Calculations on B-doped Σ5 (001) twist grain boundary in bcc W (1 solute atom per 1.00 nm²) with DFT-PBEsol (remark: only its sign in r2SCAN was checked against measurements) yield a Δ(2γ_int) per solute atom in the Rice-Wang model, solute at its most stable site on either fracture surface (negative = embrittling) of 0.43 eV.
Calculations on two WSSe layers sliding from AbA BcB to AbA CaC stacking, the top one Se-W-S and the bottom one S-W-Se from below (under -4% biaxial strain, stacking listed bottom to top, anions in uppercase) with rev-vdW-DF2 (remark: not checked against measurements) yield a lattice constant set equal to that of the correspondingly strained monolayer of 3.104 Å, a change in the potential step ΔV = V(vacuum above) − V(vacuum below) of 45.3 mV, a half the magnitude of the change in 2D out-of-plane polarization on switching of 0.201 pC/m, a monolayer (1L) 2D stiffness C11 of 187.7 N/m and a monolayer (1L) 2D stiffness C12 of 34.6 N/m.
Calculations on the reaction Si3H8* → SiH3SiHSiH3* + H* on Si-terminated Mo3Si(110) precovered with 3.7 N(CH3)2 per nm² (1.35 nm² cell) with harmonic transition-state theory on rev-vdW-DF2 (remark: this method missed its lab check on clean surfaces' barriers; the layer rearranges into a higher form than its reference, and a lower one may exist; an adsorbate has partly split; the search may have missed a lower arrangement of the layer) yield a log10 of the forward rate coefficient in s⁻¹ at 200 °C of 12.7, a log10 of the forward rate coefficient in s⁻¹ at 300 °C of 12.8, a log10 of the forward rate coefficient in s⁻¹ at 400 °C of 12.9 and a log₁₀(k_−1/s⁻¹), reverse step, per site with θ = 1 for each reacting adsorbate, T = 300 °C of 8.5.
With ωB97M-V//ωB97X-D3(BJ), we obtain for the gas-phase silylation MoH2(EtCp)2 + SiH4 → MoH(EtCp)2(SiH3) + H2 (remark: not checked against measurements) a ΔH‡ (298 K, singlet path, vs. separated reactants) of 201.0 kJ/mol.
Calculations on the reaction NH3(g) → NH2* + H* (dissociative adsorption) at the two atoms of one dimer (bare C and bare C) on otherwise H-covered diamond(001)-2×1 (1.01 nm² cell) with ωB97M-V//r2SCAN+rVV10 with a CCSD(T) cluster correction (remark: not checked against measurements) yield an adsorption energy of the reactant before it reacts (negative values mean binding) of -0.22 eV and an energy of the product relative to the separated reactants of -2.83 eV.
With r2SCAN+rVV10 on rev-vdW-DF2 geometries, we obtain for an ordered monolayer of the sulfonic acid C6H6O3S (R-SO3H → RSO3* + ½ H2, R = phenyl) on Au(111) (clean surface) (areal density 3.43 nm⁻², 1-molecule supercell) (remark: not checked against measurements; without the herringbone reconstruction) a ΔE_rxn per molecule (vs uncoated surface + gas, negative if favourable) of -0.53 eV and a work function of the surface without the monolayer of 5.28 eV.
Calculations on (Mg, Si) co-doped layered hexagonal AlN with 16.7% Mg and 16.7% Si on the cation sites, layers held flat (in-plane lattice fixed to that of wurtzite (0001) at +2% biaxial strain, one Al32Mg8Si8N48 special quasirandom structure) with DFT (LDA) (remark: not checked against measurements) yield a relative energy (wurtzite film = 0) of 263.0 meV per formula unit.
Calculations on Se on O's site in monoclinic ZrO2 (P21/c) (charge -1, spin 1/2, on the O site with 3 Zr at a mean 2.09 Å, about C1 symmetry, nucleus: Zr with 7 O at 2.06 to 2.29 Å, 3.13 Å from the atom with the most spin) with PBEsol on HSE06 geometries (remark: not checked against measurements) yield an e²qQ/h (⁹¹Zr) of -7.79 MHz.
Calculations on W migration by the vacancy mechanism in Ni2Al3 (P-3m1) (on Al's site, paired with a vacancy of Al) with DFT (r2SCAN) yield a Bader charge on W at the saddle point of 0.16 e, a magnetic moment of W at the transition state of 0 μB, a relaxation volume ΔV_rel at the transition state of -3.6 Å3, a minimum W-Ni distance at the transition state of 2.32 Å and a minimum W-Al distance at the transition state of 2.66 Å.
Calculations on Al on Si's site next to a vacancy of N in Si2N2O (Cmc21) (in its lowest form at each charge) with hybrid DFT (HSE06) (remark: the supercell may bias an open shell's anisotropy; not checked against measurements) yield a thermodynamic transition level ε(0/-1) relative to the valence band maximum at a hydrostatic volumetric strain of -1.5% of 4.239 eV, a thermodynamic transition level ε(0/-1) relative to the valence band maximum at a hydrostatic volumetric strain of +1.5% of 4.089 eV, an ε(0/-1) − E_VBM at -2% biaxial (001) strain of 4.120 eV, an ε(0/-1) − E_VBM at +2% biaxial (001) strain of 4.181 eV, a CTL (0/-1) referenced to the valence band edge at -1% strain, uniaxial loading along [100] of 4.177 eV and a CTL (0/-1) referenced to the valence band edge at +1% strain, uniaxial loading along [100] of 4.129 eV.
With ωB97X-D3(BJ), we obtain for gaseous SiH2IN(C(CH3)(NCH(CH3)2))(CH(CH3)2) a permanent dipole moment of 7.72 D.
With optB86b-vdW, we obtain for a 6-layer stack of WSe2 in AbA BcB AbA CaC AbA BcB stacking (sites lettered from the bottom, anions in capitals) (remark: not checked against measurements) a lattice const. (fixed to the 1L value) of 3.297 Å, an electrostatic potential step Δφ across the slab (vacuum above minus below) of -50.7 mV and an out-of-plane polarization P_2D (positive upward) of -0.449 pC/m.
With RPBE//r2SCAN+rVV10, we obtain for the reaction SiH3CH3(g) → SiH2CH3* + H* (dissociative adsorption) at the two atoms of one dimer (bare Si and bare Si) on otherwise H-covered 3C-SiC(001)-2×1 (1.52 nm² cell) (remark: not checked against measurements) an adsorption energy of the reactant before it reacts (negative values mean binding) of -0.01 eV and an energy of the product relative to the separated reactants of -2.20 eV.
Calculations on the reaction O(g) → O(surface) on Ge(100)-(2×1), with one Cl on each dimer atom, after adsorbing 3.1 O per nm² (1.28 nm² cell) with HSE06//r2SCAN+rVV10 (remark: r2SCAN+rVV10 missed its lab check on metals; a rebuilt layer, which a real surface needn't reach) yield an average reaction energy from zero to this coverage of -4.92 eV.
Calculations on the recoil ejection of HfCl from the surface of reconstructed bare m-HfO2 (001), with O swapped for 2 Cl at 0.9 nm⁻² (1.06 nm² cell, 0 K, initial velocity along the outward normal given to the whole HfCl unit, which is anchored by 4 Hf-O bonds and whose Hf sits 1.77 Å below the top atom) with r2SCAN molecular dynamics (remark: not checked against measurements; may be off, as the trajectory didn't conserve energy well; it passes close to another atom; a weaker kick sends it skimming sideways, and might free it in the end; the threshold for a recoil of one of its atoms alone could be quite different) yield a critical recoil energy for the Hf to be ejected as HfClO2 of 20.1 eV.
With r2SCAN+rVV10, we obtain for the reaction Si-O + H2S → Si-SH + H-O of one molecule with one Si-O bond in methyl-terminated OSG (SiCOH) with Me/Si = 1.0 (Si22C22O33H66 cell) (transition state for one representative 1.62 Å bond, attacked Si coordinated to 3 O and 1 C, leaving O coordinated to 2 Si at 148° to that bond) (remark: the glass is a bond-switching model) a distance of the departing oxygen atom from the attacked silicon atom of 1.90 Å, an internuclear distance r between the attacked silicon and the sulfur of the attacking molecule of 2.43 Å, an interatomic distance between the reacting molecule's S and the migrating H of 2.45 Å and a distance between the leaving O and the transferred H of 0.99 Å.
With DFT (r2SCAN), we obtain for wurtzite GaN alloyed with In at 16.7% of the cation sites ((0001) film, equibiaxial strain -1%, one SQS realization (Ga40In8N48), lowest unconstrained path found for polarization switching in 48 f.u.) (remark: not checked against measurements) a ferroelectric switching barrier of 116.7 meV per formula unit.
Calculations on Pd substituting for Al in w-AlN (charge 0, spin 3/2, about C3v symmetry, nucleus: N with 4 Al at 1.89 to 1.91 Å, 3.07 Å from the atom with the most spin) with r2SCAN on HSE06 geometries yield a ¹⁴N nuclear quadrupole coupling constant of 0.09 MHz and a Voronoi atomic spin population ρ of 0.026 electrons.
With ωB97X-D3(BJ), we obtain for the reactant complex of the gas-phase protolysis Ir(hfac)(CO)2 + N2H4 → Ir(NH2NH)(CO)2 + Hhfac (singlet; Hhfac: hexafluoroacetylacetone (enol), hfac: hexafluoroacetylacetonate) an Ir–O distance (bond broken in the reaction) of 2.07 Å, a MBO of the Ir–O bond that breaks in the reaction of 0.42, a H–N distance (bond broken in the reaction) of 1.02 Å, a MBO of the H–N bond that breaks in the reaction of 0.98, an Ir-N bond distance (bond that forms during the reaction) of 2.13 Å and a Mayer bond order of the Ir–N bond formed in the reaction of 0.51.
With LAK on r2SCAN geometries, we obtain for an O atom (bonded to 2 In and 2 Ga; 3.23 Å from the defect) at interstitial H (charge -1; as H on metal; nearest metals Ga at 1.7 Å, In at 1.9 Å, Ga at 3.0 Å, In at 3.2 Å and In at 3.4 Å) in amorphous indium gallium oxide with an atomic In:Ga ratio of 2:1 (remark: such values missed their lab check; a learned potential made the glass; the structure isn't a minimum in HSE06; usually not the lowest form at this charge) a NQCC C_Q for ¹⁷O of -2.21 MHz.
With DFT-PBEsol, we obtain for the band of the less bonded N-H stretch of hydrogen-bonded NH2 bonded to Hf and Si (one mode per cell) at the reacting site before the step N-HfCl3* + NH3 → N-HfCl2(NH2)* + HCl (earlier: HfCl4 binds at N-H and loses Cl as HCl) on NH2/NH-terminated β-Si3N4(0001) (6.0 NH2 nm⁻², 6.0 NH nm⁻²) (cell covering 1.5 square nanometres) (remark: such values missed their lab check in r2SCAN+rVV10) a vibrational frequency in the harmonic approximation of 3369 cm-1.
Calculations on the aqueous cleavage of the Nb-O bond of NbO(OH)2-ONbO(OH)2 (a cluster model of Nb2O5) by HF2⁻ (3 further explicit waters, etchant at 1 mol/L, a path on which the metal first binds the new group) with B3LYP-D4/C-PCM (remark: this method missed its lab check; rough, as its top isn't a saddle; the metal has fewer neighbors than in many solids, so may react far more easily than its film; the metal may hold too few waters; ωB97M-V's barriers on metals are below measured ones; forms with a further bridge, which can be much lower, were left out) yield an increase in Gibbs energy at 25 °C across the pair of points setting the barrier in ωB97M-V of 49.7 kJ/mol.
Calculations on a Zn atom (bonded to 4 O; 3.73 Å from the defect) at interstitial H (charge -1; as H on metal; nearest metals Zn at 1.6 Å, Zn at 1.9 Å, In at 2.0 Å, Zn at 2.2 Å and In at 3.4 Å) in amorphous In-Ga-Zn-O (In:Ga:Zn = 5:1:6) with DFT (r2SCAN) (remark: not checked against measurements; a learned potential made the glass; usually not the lowest form at this charge; without the cell's charged background, about 0.2 eV higher per unit of positive charge; with the core hole its sign may differ) yield an initial-state Zn 1s binding energy relative to the average for zinc in the defect-free film of -0.25 eV and a Zn 1s binding energy shift without final-state effects, relative to the same atom in the absence of the defect of -0.04 eV.
With DFT (r2SCAN), we obtain for HfC (Fm-3m) (under uniaxial tension along [110], all other stress components relaxed) (remark: past the first instability in r2SCAN) a [001] lateral strain at a longitudinal tensile strain of 17.5% of -3.0 %, a [001] lateral strain at a longitudinal tensile strain of 20% of -3.4 %, a [001] lateral strain at a longitudinal tensile strain of 22.5% of -3.8 %, a [001] lateral strain at a longitudinal tensile strain of 25% of -4.2 %, a [001] lateral strain at a longitudinal tensile strain of 27.5% of -4.5 % and a [001] lateral strain at a longitudinal tensile strain of 30% of -4.9 %.